- NaNi2AlO6 (space group P-31m, trigonal): r2SCAN+rVV10 net magnetic moment 0.0 μB per atom
- Fe3Al3O8 (space group R-3m, rhombohedral): DFT-PBE formation energy -2.0 eV per atom
- Ba3Ti2Tc2O11 (space group P2/m, monoclinic): r2SCAN+U largest atomic moment 1.13 μB, magnetisation 0.00 T, lead of parallel spins over the best other order -400 meV per magnetic atom
- Lu11Ag9F42 (space group P-6): DFT-HSE06 calculated band gap 4.6 eV
- Gd3Au3Sb4 (space group I-43d, cubic): r2SCAN+rVV10 (remark: the magnetic order is undecided) net magnetic moment 0.7 μB per atom
- antifluorite sodium monosulfide (space group Fm-3m, cubic), start: r²SCAN: GW (G0W0@r2SCAN) calculated band gap 4.7 eV
- KCrV3O5 (space group Pm, monoclinic): r2SCAN+U calculated least direct gap 0.84 eV
- SrCaCo4As4 (space group Cmmm): DFT-HSE06 calculated band gap 0.0 eV
- K2Y2FeO5 (space group P1, triclinic): r2SCAN+U volume 15 Å³ per atom
- Ni3BeB2 (space group C2/m, monoclinic): DFT-PBE formation energy -0.3 eV per atom
- Zr6Rh16Si7 (space group Fm-3m, cubic): DFT-r2SCAN net magnetic moment 0.0 μB per atom
- MnPO4·H2O (space group C2/c, monoclinic): r2SCAN+U+rVV10 density 3.19 g/cm³, energy above competing phases -43 meV/atom